Task: estimate the r²SCAN result for an extra Ga atom in amorphous NbN (relaxed from the largest voids, mean over sites) (remark: this method missed its lab check; a learned potential made the glass; other atoms move most in some hops; an estimate, as the glass settled further at some sites; single hops understate the barrier to diffusion).
Answer: solution energy at the saddle point of the lowest-barrier hop, relative to bulk Ga 3.20 eV

Task: estimate the RPBE on r2SCAN geometries result for interstitially incorporated Zr in amorphous W2N (relaxed from the largest voids, mean over sites) (remark: the same calculation in r2SCAN missed its lab check; a learned potential made the glass; an estimate, as the glass settled further at some sites; single hops understate the barrier to diffusion).
Answer: solution energy at the saddle point of the lowest-barrier hop, relative to bulk Zr 0.87 eV